DFT results

Crystal & Space group & System & Method & Result \\
\hline
CoPd3Ni3 & R3m & (11-20) surface, 5.2 Å film & DFT (r2SCAN) & density of states within about 0.2 eV of the Fermi energy 0.776 states/eV per atom; spin polarization around the Fermi energy -58.24 %; largest single-site spin moment (m$_{max}$) 2.125 μB \\
cubic IrSr$_2$ & Fm$\bar{3}$m, no. 225 & (110) surface, t$_{film}$ = 10.1 Å & v2-sregTM & density of states within about 0.2 eV of the Fermi energy 1.001 states/eV per atom \\
tetragonal AlCaGa$_2$Mg & I$\bar{4}$m2, no. 119 & (100) surface, t$_{film}$ = 4.2 Å & DFT (r2SCAN) & density of states within about 0.2 eV of the Fermi energy 0.419 states/eV per atom \\
β-polonium & - & (10$\bar{1}$0) surface, t$_{film}$ = 8.2 Å & hybrid DFT (HSE06) & density of states within about 0.2 eV of the Fermi energy 0.250 states/eV per atom \\